First-principles data

Calculations on Al(CH3CH(CH2)CH3)2I* → Al(CH3CH(CH2)CH3)2* + I* on the Al/Cu-terminated η2-CuAl(001) surface (axis setting b < c < a) with rev-vdW-DF2 (remark: this method missed its lab check) yield an activation barrier from the adsorbed reactant of 0.20 eV and an energy of the transition state relative to the gas-phase reactant of -1.77 eV.